Computed values

CaSrTi2O6 [P4mm], -3% biaxial strain in the (001) plane
functional: GGA-PBE
remark: doubtful
total energy per atom referenced to zero strain: 7.259 meV per atom

Na2LiSc3S6 [P2/m, No. 10]
functional: PET-MAD-S 1.6 (machine-learned potential)
heat of formation: -1.9 eV atom⁻¹

GaCdInO4 [R3m]
functional: r²SCAN
lowest optical-branch frequency at the BZ center (negative for an imaginary mode): 66.43 cm⁻¹

Ti3WIrCu5 [Amm2], at 6 GPa
functional: r²SCAN
N(E) within ~0.2 eV of EF: 0.616 states/eV per atom

ordered Si0.5Ge0.5 [P-6m2, No. 187]
functional: Tersoff (force field)
V/N: 21 Å^3/atom

InAl5Sb6 [P31m, No. 157], +2.4% biaxial strain in the (10-10) plane
functional: AM05
calculated band gap Eg: 0.7 eV

ordered WSe1.5S0.5, two-dimensional structure, +2% biaxial strain in its plane
functional: r²SCAN
EA: 4.1 eV

AlB2-type hafnium diboride [P6/mmm, No. 191], +2.4% biaxial strain in the (0001) plane, other dimensions held
functional: MACE-MPA-0 (machine-learned potential)
lowest optical-branch frequency at the BZ center (negative for an imaginary mode): 353.2 cm⁻¹

LiZnP (lithium zinc phosphide) [F-43m, No. 216], +2.25% uniaxial strain along [110], other dimensions held
functional: GGA-PBEsol
εs: 16
measured: unstrained LiZnP (zincblende, F-43m): static permittivity = 9.6

ZrAs [Fm-3m]
functional: GGA-PBEsol
heat of formation: -1.2 eV atom⁻¹

FeNi2 [Cmcm, No. 63]
functional: GGA-PBE
ρ: 8.566 g/cc
average distance from each atom to its closest neighbor: 2.484 angstrom
a-axis lattice constant: 3.536 angstrom
b lattice parameter: 10.69 angstrom
unit-cell parameter c: 3.554 angstrom
measured: FeNi2 (awaruite, Pm-3m): density = 8.1 g/cm³ (natural mineral, specific gravity, minor Co, S and SiO2)

P2Se3, sheet, +1% uniaxial strain in its plane, at right angles to a shortest lattice vector
functional: GGA-PBEsol
EA: 3.7 eV